Computed values

formula & symmetry & system & method & remark & formation energy per atom [eV atom⁻¹] \\
\hline
TaNbP2 & Imm2 & - & PBE & doubtful: it includes the strain energy of another functional's geometry & -0.99 \\
Pb2Si3Ge5 & Imm2, No. 44 & - & PET-OMAD-S (machine-learned potential) & - & 0.16 \\
NbWS4 & Pm & sheet, 1 layer & optB88-vdW & doubtful: it includes the strain energy of another functional's geometry & -1.00 \\
Li4Ag4S3O & Imm2, No. 44 & - & revPBE+D3(BJ) & doubtful: it includes the strain energy of another functional's geometry & -0.70 \\
NbWGe2Si2 & Cm, No. 8 & - & PBEsol & - & -0.35 \\
Ga2Al4As3Sb3 & Pm, No. 6 & - & PBE+D3(BJ) & - & -0.19 \\
SnGe4SeTe4 & R3m, No. 160 & - & LDA & doubtful: it includes the strain energy of another functional's geometry & -0.16 \\
Zr3Si3N8 & Pm, No. 6 & - & r²SCAN & doubtful: it includes the strain energy of another functional's geometry & -1.28 \\
Cs2PbSnBr6 & P4/mmm & - & PET-OMAD-S (machine-learned potential) & - & -1.36 \\
NbV3 & Fm-3m, No. 225 & - & PET-OMAD-S (machine-learned potential) & - & 0.05 \\
Cd2HgCl6 & C2/m & sheet, 1 layer & PET-OMat-S+D3(BJ) (machine-learned potential) & - & -1.12 \\
TiMoN2 & P-6m2, No. 187 & - & LDA & doubtful: it includes the strain energy of another functional's geometry & -1.67 \\